Computed values

* In8P3As5 (P3m1), Hg substituting for In (site 3 of 8), 1 in 24: DFT (r2SCAN) (remark: doubtful) total magnetization of the cell 0.453 μ_B, largest atomic spin magnetic moment 0.041 μ_B
* SrCa4Mg, slab model of the (110) surface, around 8 Å in thickness, indices relative to the ordered structure's axes, outermost Ca exchanged for La: DFT (PBEsol) E_vac − E_F 2.91 eV
* UFe4Sn2 (P42/mnm), (100) surface, 10.6 Å film: DFT (r2SCAN) (remark: doubtful) E_vac − E_F 4.15 eV
* β-Y2Si2O7 (C2/m), Ag substituting for Y, 16.7% Ag: hybrid DFT (HSE06) cell length a 6.815 angstrom, unit-cell edge length b 8.935 angstrom, c 4.733 angstrom, ⟨d⟩ from the doped site to its 6 NNs 2.198 angstrom, ΔV_atom/V_atom -1.420 %
* TiHfTaSe6 (Cm): r²SCAN+D3(BJ)+SOC (remark: doubtful: it includes the strain energy of another functional's geometry) formation energy -1.24 eV per atom
* In6Ga (C2/m), Si(In) (next to 2 Ga and 10 In), site fraction 1/24: DFT (PBEsol) (remark: doubtful) substitutional energy 0.86 eV
* B2 NiMn (Pm-3m), Ta(Ni), site fraction 1/16: PBEsol+DMFT largest long-lived d-shell local moment in the paramagnetic state 3.637 μ_B, max. instantaneous d moment 3.770 μ_B
* Ca5Ag4Zn, slab model of the (101) surface, approximately 7 Å thick, {510} in cubic notation, with lithium replacing the outermost silver: N12 electronic DOS in a window of about ±0.2 eV centered on the Fermi energy 0.832 states/eV per atom
* AuAg14Bi (Amm2), V(Ag)^{0} (site 1 of 7), 32-site supercell: DFT (r2SCAN) average displacement of first-nearest-neighbor atoms away from the defect site -0.036 angstrom, maximum displacement of a host atom from its unrelaxed position 0.065 angstrom
* Ge3Si (Pmm2), In substituting for Ge (next to 4 Ge), 1 in 24: LAK (remark: doubtful: it includes the strain energy of another functional's geometry) substitutional energy 0.76 eV
* LaNiSiN (P4/nmm), (100)-oriented surface, 7.6 Å thick: BEEF-vdW (remark: doubtful: it includes the strain energy of another functional's geometry) surface energy γ 1.52 J/m²
* TiAl5 (C2/m), (010) surface, 12.8 Å film: DFT (r2SCAN) mean distance to the closest neighbouring atom 2.716 angstrom, extent of the slab's atomic coordinates along the surface normal 11.01 angstrom, closest atom–atom distance 2.669 angstrom
* Na2Ca2C3O9 (Amm2), B(C) (site 1 of 2), site fraction 1/6: r²SCAN+rVV10 total magnetization of the cell 1 μ_B, largest atomic spin magnetic moment 0.315 μ_B
* SrNiF4 (Cmc2_1), (010)-oriented surface, 21.5 Å thick: hybrid DFT (HSE06) (remark: not the ground state) magnetization M 0.33 μB/atom
* TaWS4 (Pmmn), sheet, 1 layer: rVV10 formation energy -0.93 eV per atom
* Ti3Ni4 (R-3), Rh(Ti), site fraction 1/12: r²SCAN+rVV10 substitutional energy 0.42 eV